{"formula": "LaYC2I2", "sg": "Cm", "case": "+1.2% biaxial strain in the (001) plane", "xc": "PBE+D3(BJ)", "density of states within about 0.2 eV of the Fermi level [states/eV per atom]": 0.298, "energy relative to the unstrained cell [meV/atom]": 1.395, "mean in-plane stress, positive in tension [GPa]": 0.927}
{"formula": "B2 TiRu", "sg": "Pm-3m", "xc": "SevenNet-l3i5 (machine-learned potential)", "longitudinal speed of sound in a polycrystal [km/s]": 6.262, "transverse speed of sound in a polycrystal [km/s]": 2.829, "elastic Debye temperature [K]": 388.0}